According to DFT (PBE), trigonal Na2PtC2 in P-3m1 has a volume per atom of 18.8 Å³/atom. According to PBE+D3(BJ), hexagonal ReSSe in P6_3mc has a volume per atom of 17.8 Å³/atom. According to DFT (PBE), orthorhombic TaW in Cmmm (+3% uniaxial deformation along [010]) has a volume per atom of 17.2 Å³/atom. At the MACE-MPA-0 (machine-learned potential) level, orthorhombic VTaO2Se2 in Cmmm shows a volume per atom of 17.0 Å³/atom. According to PET-MAD-S 1.6 (machine-learned potential), tetragonal Cu2PbGeS4 in I-4 ((001) in-plane biaxial strain of -1.2%) has a volume per atom of 21.6 Å³/atom. According to DFT (PBE), tetragonal Ca2Mn2N in P4/mmm ((001) in-plane biaxial strain of +0.5%) has a volume per atom of 19.3 Å³/atom. At the r2SCAN meta-GGA level, Sr3Nb2O8 in R-3m shows a volume per atom of 15.7 Å³/atom. According to DFT (PBE), Mn3S2Se in I-4m2 (-3.6% biaxial strain in the (001) plane) (remark: not the ground state) has a volume per atom of 23.0 Å³/atom.